Computed values

[r²SCAN] reduced-density amorphous InGaZnO4 (ρ = 5.24 g cm⁻³), Zn atom (bonded to 4 O; 3.59 Å from the defect) at interstitial H (charge -1; as H on metal; nearest metals Zn at 1.6 Å, Zn at 1.7 Å, Ga at 2.7 Å, Zn at 3.1 Å and In at 3.1 Å) (remark: such values missed their lab check; a learned potential made the glass; usually not the lowest form at this charge): electric quadrupole interaction constant C_Q(⁶⁷Zn) = 18.1 MHz, asymmetry parameter η of the electric field gradient tensor = 0.35